intermediate species in the vapor-phase ligand exchange of TiHI3 with BH3 producing TiH2I2 and BH2I, singlet state, after bond formation but before bond cleavage
functional: ωB97X-D3(BJ)
titanium–iodine distance for the bond that the reaction cleaves: 2.72 angstrom
Mayer bond order of the reaction's scissile Ti–I bond: 0.67
boron–hydrogen distance for the bond that the reaction cleaves: 1.25 angstrom
Mayer bond order of the reaction's scissile B–H bond: 0.72
r_Ti–H (bond formed during the reaction): 1.96 angstrom
Mayer bond order of the Ti–H bond formed in the reaction: 0.24

the product complex of the gas-phase ligand exchange Ti(CH3)I3 + Al(CH3)3 → Ti(CH3)2I2 + Al(CH3)2I, singlet
functional: ωB97X-D3(BJ)
titanium–iodine distance for the bond that the reaction cleaves: 2.80 angstrom
Mayer bond order of the reaction's scissile Ti–I bond: 0.65
aluminum–carbon distance for the bond that the reaction cleaves: 4.38 angstrom
Mayer bond order of the reaction's scissile Al–C bond: 0.00
r_Ti–C (bond formed during the reaction): 2.02 angstrom
Mayer bond order of the Ti–C bond formed in the reaction: 1.23

intermediate species in the vapor-phase ligand exchange of MoO2I2 with TiCl4 producing MoO2ClI and TiCl3I, singlet state, after bond formation but before bond cleavage
functional: ωB97X-D3(BJ)
r_Ti–I (bond formed during the reaction): 2.73 angstrom
Mayer bond order of the Ti–I bond formed in the reaction: 0.74